Calculated properties

We ran DFT (LDA) on Laves phase KBi2 (remark: doubtful: the k-mesh, or the interpolation on it, may be too coarse) and found that its density of states within about 0.4 eV of the Fermi level is 0.294 states/eV per atom.

When wurtzite AlAs (P63mc) is calculated with MS2, the computed band gap is 2.11 eV. Experimentally, AlAs (cubic, F-43m) has a band gap of 2.16 eV (indirect).

We ran PET-OMAD-S (machine-learned potential) on ZnCd3S3Se (Cm, #8) and found that its volume is 24.1 Å³/atom.

We ran DFT-PBE on the MgSb2 (010) surface (P2_1/m, #11) (4.0 Å thick film) and found that its work function is 4.38 eV.

When the RhCuAl4 (100) surface (I422, #97) (12.0 Å thick film) is calculated with PET-MAD-S 1.6 (machine-learned potential), the surface energy is 1.66 J/m2.

When the (100) surface of Cd3S2Se (Imm2) (8.4 Å film) is calculated with DFT-PBEsol, the surface energy is 0.39 J/m2.

When the (100) surface of BaSi (barium monosilicide) (Cmcm, #63) (7.6 Å thick film) is calculated with PBE+D3 (remark: doubtful: it includes the strain energy of another functional's geometry), the surface energy is 0.92 J/m2.

When Ti substituting for In in NaInSe2 (R-3m) (14.3% Ti) is calculated with DFT-PBEsol, the largest spin moment on one atom is 0.580 μB.

We ran MACE-MPA-0+D3(BJ) (machine-learned potential) on the (100) surface of LaBiOSe2 (P4/nmm) (8.2 Å film) and found that its surface energy is 0.75 J/m2.

We ran MACE-MPA-0 (machine-learned potential) on Bi substituting for Ge in half-Heusler TiPtGe (F-43m) (1 in 8) and found that its substitution energy is 1.53 eV.

When the θ-aluminum(III) oxide (100) surface (5.8 Å thick film) is calculated with HSE06@PBE, the ionization energy is 8.37 eV.

When a Bi-on-Nb substitution (Bi_Nb) in Ba3ZrNb2O9 (P-3m1, #164) (25% Bi doping) is calculated with DFT-PBE, the density of states within about 0.4 eV of the Fermi level is 0.143 states/eV per atom.

When ZrSnGe2O8 (C222, #21) is calculated with DFT-PBEsol, the energy of formation is -2.09 eV/atom.

We ran optB88-vdW on the ordered InP0.5As0.5 (110) surface (I-42d, #122) (8.6 Å thick film) (remark: doubtful: it includes the strain energy of another functional's geometry) and found that its surface energy is 0.67 J/m2.

We ran DFT-PBE on a (0001) surface slab of TaSi2 (tantalum disilicide) (approx. thickness 9 Å, Zr instead of the outermost Ta) and found that its work function is 3.51 eV.

When LiCuZr4Sb6 (I-42m, #121) is calculated with SCAN (remark: doubtful), the energy of mixing from CuZr2Sb3 and LiZr2Sb3 in the P-4m2 structure is 3.853 meV/atom.

When Ga4AlIn3O12 (R3, #146) is calculated with MACE-MPA-0 (machine-learned potential), the energy of formation is -2.00 eV/atom.

We ran DFT-r2SCAN on a (110) film of InBi (about 10 Å thick, with As for the outermost Bi) and found that its ionization energy is 4.77 eV.

We ran HSE06@PBE on a two-dimensional structure of ordered GaSe0.5S0.5 (P3m1, #156) (3L) and found that its computed smallest direct gap is 2.145 eV.

When the ordered Ga0.5Al0.5P (11-20) surface (P3m1, #156) (5.8 Å thick film) is calculated with DFT-PBEsol, the electron affinity is 4.66 eV.

When Sr3AsBr3 (Pm-3m, #221) is calculated with PET-OMat-S (machine-learned potential), the bulk modulus is 28 GPa.

We ran r²SCAN+rVV10 on tetragonal tungstia (P4/ncc, #130) and found that its computed widest gap near the Fermi level is 1.565 eV and its computed gap between filled and empty levels is 1.565 eV. In experiments on WO3 (phase not stated), the band gap is 2.7 eV (indirect, approximate).

We ran MACE-MPA-0+D3(BJ) (machine-learned potential) on MgInAlO4 (R3m, #160) and found that its volume is 11.3 Å³/atom.

When the Ti4CrFe2Ni (11-20) surface (R3m, #160) (6.3 Å thick film) is calculated with DFT-PBE (remark: doubtful), the density of states within about 0.2 eV of the Fermi level is 1.290 states/eV per atom.

When a neutral N-on-P antisite defect (N_P) in chalcopyrite-type LiPN2 (32-atom host supercell) is calculated with HSEsol, the computed widest gap near the Fermi level is 5.035 eV and the computed gap between filled and empty levels is 5.035 eV.

When the CoAg (11-20) surface (P-6m2, #187) (6.7 Å thick film) is calculated with DFT-PBEsol, the mean distance to the nearest neighbour is 2.441 Å, the distance between the film's outermost nuclei is 5.712 Å and the shortest distance between two atoms is 2.204 Å.

When a two-dimensional structure of InP (indium monophosphide) (P4/nmm, #129) (2L) is calculated with DFT (LDA), the work function is 5.96 eV. Experiment gives InP (zincblende, F-43m) a work function of 4.65 eV.

When Na6AuAgO4 (Cmmm, #65) is calculated with DFT-PBE, the density is 3.767 g/cm³, the mean distance to the nearest neighbour is 2.173 Å, the lattice constant a is 13.86 Å, the lattice constant b is 13.94 Å, the lattice constant c is 4.625 Å and the mean distance from Ag to its 2 nearest neighbours is 2.032 Å.

We ran SevenNet-0 (machine-learned potential) on LaY2Al3O9 (P-3m1, #164) and found that its volume is 10.6 Å³/atom.

We ran PBE+D3 on the InGaO3 (0001) surface (R-3, #148) (9.4 Å thick film) and found that its ionization energy is 6.47 eV.

We ran DFT-PBEsol on Y3ScPt4Bi4 (P-43m, #215) and found that its volume is 24.0 Å³/atom.

When ordered ZrGa0.25Al0.75 (Pmmm, #47) is calculated with DFT-r2SCAN, the volume is 19.1 Å³/atom.